First-principles data

Calculations on CoRuNiAl in P4/nmm (1 + 1 superlattice) with SevenNet-0 (machine-learned potential) yield a volume of 12.3 Å³/atom. Calculations on BiMg$_2$Ba$_2$SbH$_2$ in P4mm, #99 (1/1 superlattice) with r2SCAN meta-GGA yield a volume of 26.2 Å³/atom. With r2SCAN meta-GGA, we obtain for rock salt VN a density of 6.233 g/cm³, a mean distance to the nearest neighbour of 2.053 Å, a lattice constant a of 4.106 Å and a mean distance from V to its 6 nearest neighbours of 2.053 Å. In experiments on it, the density is 6.04 g/cm³ (cubic) and a = 4.14 Å (cF8). Calculations on 2H-YCuO2 in P63/mmc with r2SCAN meta-GGA yield a volume of 15.3 Å³/atom. With DFT (PBEsol), we obtain for SnPb3SeSTe2 in Pm (2 + 2 superlattice) (remark: doubtful: the gap is so narrow that the bands may be inverted) an electron effective mass of 0.15 m_e. With DFT (PBEsol), we obtain for Rh3Ni in Pm-3m a formation energy of 0.06 eV/atom. Calculations on NaKTe in P4/nmm, #129 with sX-LDA yield a median energy of the optical transitions of 4.880 eV. Calculations on BiGd$_2$O$_2$ in I4/mmm, #139 with SOGGA (remark: doubtful: it includes the strain energy of another functional's geometry) yield a formation energy of -2.71 eV/atom.